Calculations on a Ga atom (with a share of the trapped electrons; neighbours O at 1.87, 1.91 and 1.96 Å; nearest metal Zn at 2.61 Å; 1.46 Å from the defect) at an O vacancy (charge 0; the missing O was bonded to 1 In, 1 Ga and 1 Zn; nearest metals Ga at 1.5 Å, Zn at 1.7 Å, In at 2.1 Å, Ga at 2.8 Å and Ga at 3.3 Å) in amorphous InGaZnO$_4$ with a low mass density of 5.53 g cm⁻³ with r2SCAN ΔSCF (remark: not checked against measurements; a learned potential made the glass) yield a Ga 2p core-level binding energy shift relative to the Ga average in the defect-free film of -0.06 eV.